We ran r2SCAN molecular dynamics on the recoil ejection of O from the surface of clean W(110) + 21.2 O/nm² (9.18 eV O recoil perpendicular to and away from the surface, outermost site, 1 O–W surface bond, cell area 0.85 nm², 0 K, one run) and found that its height of the O atom above its initial position at 5.41 fs is 0.53 angstrom, its height of the O atom above its initial position at 12.45 fs is 1.05 angstrom, its height of the O atom above its initial position at 21.87 fs is 1.53 angstrom, its height of the O atom above its initial position at 36.22 fs is 2.04 angstrom and its height of the O atom above its initial position at 57.03 fs is 2.54 angstrom.